Calculations on C18H10Cl2As2O4 in P21/c with TASK yield a density of states within about 0.4 eV of the Fermi level of 0.070 states/eV per atom. With r2SCAN+D3(BJ), we obtain for Ti2Ta2Se7Te in Pm a density of states within about 0.4 eV of the Fermi level of 0.430 states/eV per atom. With r2SCAN+rVV10, we obtain for rhombohedral Ge$_{3}$Sb$_{2}$Se$_{3}$Te$_{3}$ in No. 160 a density of states within about 0.4 eV of the Fermi level of 0.219 states/eV per atom. With BEEF-vdW, we obtain for triclinic strontium iron cobalt carbide Sr$_{6}$FeCoC$_{8}$ in No. 2 (in the Ba$_{6}$FeCoC$_{8}$ lattice) a density of states within about 0.4 eV of the Fermi level of 0.426 states/eV per atom, a spin polarisation near the Fermi level of -25.83 % and a largest spin moment on one atom of 1.304 μB. With SOGGA, we obtain for hexagonal tantalum tungsten molybdenum selenide Ta$_{2}$WMoSe$_{8}$ in No. 187 a density of states within about 0.4 eV of the Fermi level of 0.367 states/eV per atom. With MS-PBEl, we obtain for triclinic silver bismuth gallium selenide Ag$_{2}$BiGaSe$_{4}$ in No. 1 (P1 configuration) a density of states within about 0.4 eV of the Fermi level of 0.175 states/eV per atom. Calculations on orthorhombic intermetallic Mg$_{6}$ZnAl in No. 65 (P4/mmm configuration) with r²SCAN yield a density of states within about 0.4 eV of the Fermi level of 0.363 states/eV per atom. Calculations on orthorhombic intermetallic Nb$_{3}$W$_{6}$Ta$_{2}$Mo in No. 71 (at a pressure of 3 GPa) with HSE06 yield a density of states within about 0.4 eV of the Fermi level of 0.496 states/eV per atom.